Computed values

Q: What does HSE06 ΔSCF on r2SCAN+rVV10 geometries give for a C atom (in C10H24MoN3; bonded to 3 H and N; one of 2 alike) of the adsorbed product of the step O-H* + Mo(NtBu)2(NMe2)2 → O-Mo(NtBu)2(NMe2)* + HNMe2 on α-cristobalite SiO2(101) slab with single (Q3) silanols at a coverage of 4.9 nm⁻² (surface coverage 0.61 nm⁻²) (remark: its lab check passed, but had no case like this; the product may have lower forms)?
A: The C 1s XPS binding energy referred to the vacuum level of the surface before adsorption and calibrated to a single measured peak is 291.25 eV.